First-principles data

Q: What does PBEsol+D3(BJ) give for Ca3MgSe4 (space group P-43m)?
A: The formation energy referenced to the F-43m phases of MgSe and CaSe is 20.55 meV atom⁻¹.